* GaN:Sn (P63mc, [Sn] = 2.7×10²¹ cm⁻³, 6.25% of N sites), neutral dopants in a periodic supercell, lattice constants fixed at the undoped r2SCAN values, 3m site symmetry: DFT-r2SCAN (remark: not checked against measurements) mean nearest-neighbour distance of tin 2.314 Å, min. NN distance of Sn 2.307 Å, longest bond length around Sn 2.316 Å, off-site displacement of the tin atom 0.23 Å, mean NN distance d<sub>NN</sub> of the replaced atom (undoped host) 1.948 Å